Computed values

Task: estimate the optB86b-vdW result for rhombohedral AlGeSe [#166].
Answer: calculated density 4.03 g/cm3 and energy relative to the most stable decomposition products 12 meV/atom

Q: What does r²SCAN+rVV10 give for Sn3NBr3 [P-6]?
A: The mean atomic volume is 31 Å3/atom.

Q: What does HSE06 give for rhombohedral calcium cadmium sulfide CaCdS₂ [#166]?
A: The calculated smallest valence-to-conduction band separation at the same k-point is 3.56 eV, the calculated density is 4.14 g/cm3 and the energy relative to the most stable decomposition products is 84 meV/atom.

Task: estimate the PBEsol result for tetragonal intermetallic LuNiZnIn₄ [#123].
Answer: mean atomic volume 20 Å3/atom